First-principles data

[r2SCAN+rVV10] PdAu6 (space group P4/mmm): mean atomic volume = 18.1 Å3/atom
[r²SCAN] YAsTe (space group P4/nmm): mean atomic volume = 25.3 Å3/atom
[vdW-DF3-opt1] AgNa4I5 (space group Immm): mean atomic volume = 31.3 Å3/atom
[rVV10] Ga2Ag2S3Te (space group P3m1), at a pressure of 1 GPa: mean atomic volume = 24.2 Å3/atom
[HSE] Ga2CuAgSe4 (space group I-42m): mean atomic volume = 23.5 Å3/atom
[AM05] Sr2Ru4Ge2AsP (space group Amm2), -2% biaxial strain in the (100) plane: mean atomic volume = 17.7 Å3/atom
[r²SCAN] MgZnO2 (space group R-3m), +0.8% uniaxial strain along [0001]: mean atomic volume = 9.6 Å3/atom
[r²SCAN] Pt2TiYCa (space group I-4m2): mean atomic volume = 23.0 Å3/atom
[PBEsol0] Pb5CdSe3Te3 (space group P3m1): mean atomic volume = 29.5 Å3/atom
[MS-PBEl] ZrBiSe (space group Immm): mean atomic volume = 24.9 Å3/atom
[OFR2] MgPt2Ga (space group P4/mmm): mean atomic volume = 14.7 Å3/atom
[MACE-MPA-0 (machine-learned potential)] LaYCu2Ga6 (space group Amm2): mean atomic volume = 18.8 Å3/atom
[AM05] HfZnGa2 (space group P4/mmm): mean atomic volume = 15.9 Å3/atom
[r2SCAN+rVV10] PtLi2O2 (space group Immm): mean atomic volume = 10.3 Å3/atom
[vdW-DF3-opt2] beta-KrF2 (space group P4_2/mnm): mean atomic volume = 19.8 Å3/atom
[GGA-PBEsol] Bi6Ag3PtNi2 (space group R-3), -1% biaxial strain parallel to (0001): mean atomic volume = 22.4 Å3/atom